Task: estimate the PBEsol on r2SCAN+rVV10 geometries result for anatase TiO2 (101) (bulk I41/amd, free-standing slab, 4 cation layers) (double-sided adsorption, 2 HF per side per (2×1) cell of 39 Å²) (remark: not checked against measurements; these methods wrongly put other TiO2 phases below rutile).
Answer: energy relative to the bulk rutile (P42/mnm) phase and free HF at 0 K -188.9 meV per cation and energy of the crystal that it was cut from relative to the bulk rutile (P42/mnm) phase -63.4 meV per cation